Compound, Symmetry, Case, Functional, Remark, Result
o-HfO2, "Pca21, No. 29", "W substitutional on Hf, charge 0, spin 1, about C1 symmetry, nucleus: O with 1 W at 2.10 Å and 3 Hf at 2.15 to 2.25 Å, 2.1 Å from the atom with the most spin", HSE06, the electron may be partly the host's own, isotropic ¹⁷O hyperfine coupling a 1.10 MHz; axial ¹⁷O hyperfine coupling b (A∥ = a + 2b) 2.03 MHz; quadrupole coupling eQVzz/h of ¹⁷O 1.65 MHz; field-gradient asymmetry η 0.85; net spin on the atom (in its Voronoi cell) 0.062 electrons; net p spin on the atom (in its PAW sphere) 0.014 electrons
alpha-Al2O3, "R-3c, No. 167", "Y substitutional on Al paired with a Hf substitutional on Al, charge 0, spin 1/2, about C3 symmetry, nucleus: O with 3 Al at 1.81 to 1.96 Å and 1 Y at 2.09 Å, 4.05 Å from the atom with the most spin, mean of 3 alike", DD-PBE0 on HSE06 geometries, -, isotropic ¹⁷O hyperfine coupling a -1.59 MHz; axial ¹⁷O hyperfine coupling b (A∥ = a + 2b) -0.79 MHz; quadrupole coupling eQVzz/h of ¹⁷O 3.33 MHz; net spin on the atom (in its Voronoi cell) 0.006 electrons
monoclinic O2Zr, -, "In substitutional on Zr, charge 0, spin 1/2, about C1 symmetry, nucleus: O with 2 Zr at 2.09 to 2.13 Å and 1 O at 2.33 Å, with the most spin", r2SCAN on HSE06 geometries, "a lower, rearranged state exists; in a test radical the isotropic part was over 25% off the all-electron value", isotropic ¹⁷O hyperfine coupling a -78.7 MHz; axial ¹⁷O hyperfine coupling b (A∥ = a + 2b) -91.4 MHz
tetragonal O3SrTi, -, "Co substitutional on Ti, charge +1, spin 1, about C1 symmetry, nucleus: O with 1 Co at 1.75 Å, 1 Ti at 2.27 Å and 4 Sr at 2.66 to 2.83 Å, 1.75 Å from the atom with the most spin", PBEsol on HSE06 geometries, "a lower, rearranged state exists; some of the distortion may be the host's own", isotropic ¹⁷O hyperfine coupling a -6.90 MHz; axial ¹⁷O hyperfine coupling b (A∥ = a + 2b) 14.3 MHz; quadrupole coupling eQVzz/h of ¹⁷O -3.83 MHz; net spin on the atom (in its Voronoi cell) 0.357 electrons
bixbyite In2O3, "Ia-3, No. 206", "interstitial F paired with a Mo substitutional on In, charge 0, spin 1, on the In site with 6 O at a mean 2.19 Å, about C1 symmetry, nucleus: O with 1 Mo at 1.96 Å and 2 In at 2.10 to 2.17 Å, 1.96 Å from the atom with the most spin", HSE06, -, isotropic ¹⁷O hyperfine coupling a -0.71 MHz; axial ¹⁷O hyperfine coupling b (A∥ = a + 2b) -2.81 MHz; quadrupole coupling eQVzz/h of ¹⁷O 3.91 MHz; field-gradient asymmetry η 0.53; net spin on the atom (in its Voronoi cell) 0.041 electrons; net p spin on the atom (in its PAW sphere) 0.007 electrons
MgO, -, "Na substitutional on Mg paired with a N substitutional on O, charge +1, spin 1/2, about Cs symmetry, nucleus: O with 6 Mg at 2.09 to 2.15 Å, 2.71 Å from the atom with the most spin, mean of 2 alike", DD-PBE0 on HSE06 geometries, this charge is never the stable one, isotropic ¹⁷O hyperfine coupling a -4.51 MHz; axial ¹⁷O hyperfine coupling b (A∥ = a + 2b) -4.22 MHz; net spin on the atom (in its Voronoi cell) 0.022 electrons
hexagonal La2O3, -, "Sr substitutional on La paired with a Si substitutional on La, charge +1, spin 1/2, about C1 symmetry, nucleus: O with 5 La at 2.61 to 2.81 Å and 3 O at 2.80 to 2.98 Å, with the most spin", HSE06, "a lower, rearranged state exists", isotropic ¹⁷O hyperfine coupling a -43.7 MHz; axial ¹⁷O hyperfine coupling b (A∥ = a + 2b) -126 MHz; quadrupole coupling eQVzz/h of ¹⁷O -15.5 MHz; field-gradient asymmetry η 0.01; net spin on the atom (in its Voronoi cell) 0.875 electrons; net s spin on the atom (in its PAW sphere) 0.012 electrons
rutile O2Sn, -, "N substitutional on O paired with a F substitutional on O, charge +1, spin 1/2, about C2v symmetry, nucleus: O with 3 Sn at 2.05 to 2.09 Å, 2.9 Å from the atom with the most spin, mean of 4 alike", PBEsol on HSE06 geometries, -, isotropic ¹⁷O hyperfine coupling a -0.72 MHz; axial ¹⁷O hyperfine coupling b (A∥ = a + 2b) -4.04 MHz; quadrupole coupling eQVzz/h of ¹⁷O 6.36 MHz; net spin on the atom (in its Voronoi cell) 0.022 electrons
cubic O3Y2, -, "Co substitutional on Y, charge -2, spin 1, on the Y site with 6 O at a mean 2.28 Å, about C1 symmetry, nucleus: O with 3 Y at 2.16 to 2.23 Å, 2.86 Å from the atom with the most spin", PBEsol on HSE06 geometries, -, isotropic ¹⁷O hyperfine coupling a -4.76 MHz; axial ¹⁷O hyperfine coupling b (A∥ = a + 2b) -2.14 MHz; quadrupole coupling eQVzz/h of ¹⁷O -0.72 MHz; net spin on the atom (in its Voronoi cell) 0.023 electrons
ordered Hf0.5Zr0.5O2, "Pc, No. 7", "N substitutional on O paired with a N substitutional on O, polar orthorhombic phase, Hf and Zr in alternate (001) planes, charge -1, spin 1/2, on the O site with 2 Hf and 1 Zr at a mean 2.11 Å and the O site with 2 Hf and 2 Zr at a mean 2.19 Å, about C1 symmetry, nucleus: O with 2 Hf at 2.04 to 2.16 Å and 1 Zr at 2.15 Å, 2.68 Å from the atom with the most spin", r2SCAN on HSE06 geometries, this charge is never the stable one; in a test radical the isotropic part was over 25% off the all-electron value, isotropic ¹⁷O hyperfine coupling a -16.3 MHz; axial ¹⁷O hyperfine coupling b (A∥ = a + 2b) -7.80 MHz
OZn, -, "Na substitutional on Zn paired with an Ag substitutional on Zn, charge 0, spin 1, about Cs symmetry, nucleus: O with 3 Zn at 1.99 to 2.02 Å and 1 Ag at 2.10 Å, 2.1 Å from the atom with the most spin, mean of 2 alike", HSE06, -, isotropic ¹⁷O hyperfine coupling a -24.6 MHz; axial ¹⁷O hyperfine coupling b (A∥ = a + 2b) -27.8 MHz; quadrupole coupling eQVzz/h of ¹⁷O -6.17 MHz; field-gradient asymmetry η 0.05; net spin on the atom (in its Voronoi cell) 0.355 electrons; net s spin on the atom (in its PAW sphere) 0.009 electrons
alpha-quartz O2Si, -, "Si vacancy defect paired with a S substitutional on O, charge -1, spin 1/2, about C1 symmetry, nucleus: O with 2 Si at 1.60 to 1.83 Å, 2.77 Å from the atom with the most spin", r2SCAN on HSE06 geometries, this charge is never the stable one; in a test radical the isotropic part was over 25% off the all-electron value, isotropic ¹⁷O hyperfine coupling a -4.74 MHz; axial ¹⁷O hyperfine coupling b (A∥ = a + 2b) -2.38 MHz